Calculated properties

Within LC-ωPBE, KScSSe [R3m] is found to have a calculated E<sub>gap</sub> of 7.25 eV. Within HSE, Au<sub>7</sub>Co [Fm-3m] (remark: not the ground state) is found to have an E<sub>f</sub> of -0.02 eV atom⁻¹. Within HSE06+D3(BJ), C<sub>12</sub>H<sub>4</sub>Br<sub>4</sub>O<sub>2</sub> [P2<sub>1</sub>/c] (at a pressure of 6 GPa) is found to have a calculated E<sub>gap</sub> of 1.30 eV. Within rev-vdW-DF2, niobium trisulphide-I [P-1] (+1.5% [100]/[010] shear strain) is found to have a ΔE vs. the undeformed cell of 0.430 meV atom⁻¹ and a shear stress component of 0.481 GPa.